Within DFT-PBEsol, cubic perovskite YAlO3 is found to have an incompressibility of 216 GPa. In the lab, YAlO3 (Pnma) shows a bulk modulus of 200.4 GPa.